Calculated properties

Cr1 Fe1 Ga1 Ru1 [F4̄3m, No. 216]
functional: r²SCAN
magnetization M: 0.78 μ_B/atom